BeHgGeSe4 [I-4] / HISS / computed band gap 2.2 eV
barium hexafluoronickelate(IV) [R-3m] / optB88-vdW / computed band gap 1.6 eV
YZrZn2 [P4/mmm] / r²SCAN+SOC / volume per atom 20 Å³ per atom
wurtzite SiGe [P63mc] / r²SCAN / computed band gap 0.7 eV; vs observed: Si0.5Ge0.5 (alloy, amorphous): optical gap 1.45 eV (film, hydrogenated a-Si,Ge:H, about 50 at.% Ge, glow discharge, Tauc plot)